Computed values

| crystal | symmetry | functional | remark | formation energy from the elements [eV per atom] |
|---|---|---|---|---|
| orthorhombic Zr<sub>6</sub>IrCu<sub>5</sub> | Cmmm, #65 | r2SCAN+SOC | doubtful: it includes the strain energy of another functional's geometry | -0.28 |
| monoclinic Sc<sub>6</sub>Mn<sub>3</sub>Al<sub>2</sub>GaC<sub>3</sub> | C2/m, #12 | PBEsol | - | -0.51 |